DFT results

When an S atom (in a molecule with no bond to the surface; bonded to 2 C; accepting an H bond from O) of intact adsorbed Et2S on α-cristobalite SiO2 (101) with silanol number αOH = 4.9 nm⁻² (single silanols) (coverage 0.61 × 10¹⁴ cm⁻²) is calculated with r2SCAN on r2SCAN+rVV10 geometries, the Bader charge of S (ground state) is -0.07 e, the Bader charge of S (with the core hole, counting its charge) is -0.03 e and the adsorbate's gain of Bader electrons with the core hole (which overstates the charge transfer) is 0.10.